DFT results

According to r2SCAN+rVV10, neutral V_Cs in Cs₂Pb₂STe₂ (C2/m, #12) (28-atom cell) (remark: doubtful: it relaxed to a cell whose proportions differ from the given one's by over 8%) has a calculated largest spacing between adjacent energy levels near the Fermi level of 0.945 eV and a calculated energy separation between the highest filled and lowest empty states of 0.000 eV.
According to HSE, neutral V_Na (site 1 of 2) in NaMoO₂ (P1̄, #2) (32-atom cell) has a calculated largest spacing between adjacent energy levels near the Fermi level of 1.430 eV and a calculated energy separation between the highest filled and lowest empty states of 0.000 eV.
According to HSE03, HoRu₂Si₂ (I4/mmm, #139) has a calculated band gap of 0.00 eV.
When KBF4 (Pnma) is measured, the formation enthalpy is -1882 kJ/mol (298 K). According to rev-vdW-DF2, avogadrite (KBF₄) (remark: doubtful: it includes the strain energy of another functional's geometry) has a formation energy of -3.04 eV per atom.